Calculated properties

Compound & Symmetry & System & Functional & Remark & Result & measured \\
\hline
PbCd4SeTe4 & I4/mmm, tetragonal & lattice parameters set to PbSn4SeTe4 values & HSE06 hybrid DFT & - & computed band gap E_g 0.00 eV & - \\
Zn2SiO4 & I-42m & - & MACE-MPA-0 (machine-learned potential) & - & elastic stiffness c44 54.96 GPa; isotropic Poisson ratio (VRH) 0.335; polycrystalline longitudinal sound velocity 6.026 km/s; v_t (polycrystal) 3.000 km/s; Debye temperature derived from elastic moduli 427.5 K & Zn2SiO4 (willemite, R-3): Debye temperature = 815 K (298 K, calorimetric, effective value from room-temperature heat capacity) \\
Ca2Cd2AsS2Cl & Imm2 & - & PET-MAD-S 1.6 (machine-learned potential) & without LO-TO splitting & highest phonon wavenumber at q = 0 (without LO–TO splitting) 365 1/cm & - \\
KSnP & R3m, rhombohedral & - & MACE-MPA-0 (machine-learned potential) & - & average volume per atom 29.5 Å³/atom & - \\
CsO3I & R3m & - & DFT (PBEsol) & without LO-TO splitting & highest phonon wavenumber at q = 0 (without LO–TO splitting) 725 1/cm & - \\
CdSn4S2Se3 & R3m, rhombohedral & - & DFT (PBEsol) & - & average volume per atom 32.2 Å³/atom & - \\
InAsS3 & Cmc2_1, orthorhombic & - & HSE06+D3(BJ) & - & average volume per atom 20.7 Å³/atom & - \\
A15 V3Au & - & (001) in-plane biaxial strain of +1.2% & MACE-MPA-0 (machine-learned potential) & - & lowest zone-centre optic mode frequency (negative when imaginary) 69.03 1/cm & - \\
Sr4SSe3 & P4/mmm & - & DFT-LDA & - & Debye temperature derived from elastic moduli 289.5 K & - \\
La4Ga4SeS & C2/m & - & DFT (PBEsol) & - & lowest zone-centre optic mode frequency (negative when imaginary) 84.65 1/cm & - \\
GeClI & Pnma & - & PBE0-1/3 & - & computed minimum direct band gap 4.422 eV & - \\
Ir7Ga & Fm-3m, cubic & - & PBEsol+SOC & - & DOS near E_F (about ±0.2 eV) 0.867 states/eV per atom & - \\